[DFT-r2SCAN] InGa₂Al₂Sb₅ (space group Cm): ΔH_f = -0.2 eV atom⁻¹
[DFT-PBE] NbMoSi (space group P6̄2m): ΔH_f = -0.6 eV atom⁻¹
[PET-OMat-S (machine-learned potential)] GaAlAs2 (space group C222): ΔH_f = -0.4 eV atom⁻¹
[SevenNet-0 (machine-learned potential)] Pb₂SnTiO₆ (space group P4mm): ΔH_f = -1.9 eV atom⁻¹